Computed values

SrBaNF (R3m, No. 160) was studied in r²SCAN, where its elastic constant (C11) equals 105 GPa, its elastic constant (C12) equals 39.3 GPa, its elastic constant (C13) equals 18.6 GPa, its elastic constant (C33) equals 98.7 GPa, its elastic constant (C44) equals 7.5 GPa and its elastic constant (C14) equals -2.5 GPa. Within r²SCAN, Bi₆ZrO₁₆P₂ (C2, No. 5) is found to have an elastic constant (C46) of 2.1 GPa. Ta₂Cu₃Tl₃S₈ (C2, No. 5) was studied in r2SCAN+rVV10 and r2SCAN, where its elastic constant (C11) equals 33.8 GPa, its elastic constant (C12) equals 12.1 GPa, its elastic constant (C13) equals 14.3 GPa, its elastic constant (C22) equals 93.9 GPa, its elastic constant (C23) equals 19.1 GPa and its elastic constant (C33) equals 35.8 GPa. Within r2SCAN+rVV10 and r2SCAN, In₄CuAg₃Te₈ (P-4, No. 81) is found to have an elastic constant (C11) of 58.6 GPa, an elastic constant (C12) of 40.0 GPa, an elastic constant (C13) of 40.6 GPa, an elastic constant (C33) of 59.3 GPa, an elastic constant (C44) of 20.8 GPa and an elastic constant (C66) of 21.4 GPa.